DFT results

Compound	Symmetry	Case	Theory	Result
ordered In0.625Ga0.375As	R3, #146	cadmium-for-gallium substitution, substituted fraction x = 1/6	vdW-DF2	calculated highest occupied to lowest unoccupied eigenvalue gap 0.000 eV
gadolinium tantalate	P2/c, #13	molybdenum-for-tantalum substitution, 12.5% Mo-doped	HISS	calculated highest occupied to lowest unoccupied eigenvalue gap 3.262 eV; total magnetic moment per cell 57 μB; maximum spin magnetic moment on a single atom 6.939 μB
HgZn4SSe4	R3m, #160	-	LDA	calculated highest occupied to lowest unoccupied eigenvalue gap 0.044 eV
Na2HOBr	P2_1/m, #11	neutral hydrogen monovacancy, supercell size: 30 atoms	DD-RSH-CAM	calculated highest occupied to lowest unoccupied eigenvalue gap 6.473 eV; total magnetic moment per cell 1 μB; maximum spin magnetic moment on a single atom 0.927 μB
MgCdHg6Se8	Amm2	-	GGA-PBEsol	calculated highest occupied to lowest unoccupied eigenvalue gap 0.000 eV
TaP	I41md	Hf substituting for Ta, 1 in 18	HSE06	calculated highest occupied to lowest unoccupied eigenvalue gap 0.000 eV
ilmenite-type ZnGeO3	R-3	Re substituting for Zn, 1 in 8	PBE0-1/3	calculated highest occupied to lowest unoccupied eigenvalue gap 1.748 eV; total magnetic moment per cell 1 μB; maximum spin magnetic moment on a single atom 0.636 μB
Sr3Al2MoO9	P-3m1, #164	-	M06	calculated highest occupied to lowest unoccupied eigenvalue gap 3.460 eV